HSE06@PBE gives WMoS2Te2 (P3m1) (-1.6% uniaxial strain along [1-100]) a computed minimum direct band gap of 1.927 eV.

HSE predicts that RbHClF (Ima2) has a computed minimum direct band gap of 6.573 eV.